Within DD-PBE0 on HSE06 geometries, the (Ge_Si + Mg_Si) complex in alpha-quartz silica in P3221 (charge -1, spin 1/2, about C1 symmetry, nucleus: Ge with 4 O at 1.73 to 1.74 Å, part of the defect, 1.74 Å from the atom with the most spin) (remark: HSE06, which gave the structure, may spread the hole too far) is found to have an e²qQ/h of ⁷³Ge of 17.5 MHz and a Voronoi spin population of the atom of -0.007 electrons.
Ag_Ge in argutite (germanium dioxide) (charge 0, spin 1/2, about D2h symmetry, nucleus: Ge with 6 O at 1.86 to 1.92 Å, 2.92 Å from the atom with the most spin, mean of 2 alike) was studied in PBEsol on HSE06 geometries, where its e²qQ/h of ⁷³Ge equals -20.0 MHz and its Voronoi spin population of the atom equals 0.000 electrons.
Within DFT-HSE06, the (Fe_Ga + Ge_Ga) complex in beta-gallium oxide (charge +1, spin 5/2, on the Ga site with 4 O at a mean 1.84 Å and the Ga site with 6 O at a mean 2.00 Å, about C1 symmetry, nucleus: Ge with 4 O at 1.75 to 1.77 Å, part of the defect, 3.51 Å from the atom with the most spin) (remark: the sign means little, as η is near 1) is found to have an e²qQ/h of ⁷³Ge of 19.3 MHz and an asymmetry of the EFG tensor of 0.96.
Within r2SCAN on HSE06 geometries, Ge on Al's site next to a vacancy of N in wurtzite AlN in P63mc (charge +1, spin 1/2, about Cs symmetry, nucleus: Ge with 3 N at 1.93 Å, part of the defect and with the most spin) is found to have an e²qQ/h of ⁷³Ge of 37.7 MHz and a Voronoi spin population of the atom of 0.225 electrons.
The (Ge_Zr + Sr_Zr) complex in monoclinic zirconia in P21/c (charge -1, spin 1/2, about C1 symmetry, nucleus: Ge with 6 O at 1.85 to 2.05 Å, part of the defect, 2.92 Å from the atom with the most spin) was studied in DFT-HSE06 (remark: this charge is never the stable one), where its e²qQ/h of ⁷³Ge equals 8.97 MHz, its asymmetry of the EFG tensor equals 0.48, its Voronoi spin population of the atom equals -0.005 electrons, its local s-channel spin population (PAW-sphere projection) equals -0.002 electrons and its atomic p spin population ρ_p (PAW sphere) equals -0.005 electrons.
Ge on C's site next to interstitial C in C in Fd-3m (charge -1, spin 1/2, about Cs symmetry, nucleus: Ge with 5 C at 1.80 to 2.08 Å, part of the defect, 2.43 Å from the atom with the most spin) was studied in PBEsol on HSE06 geometries, where its e²qQ/h of ⁷³Ge equals 22.3 MHz and its Voronoi spin population of the atom equals 0.002 electrons.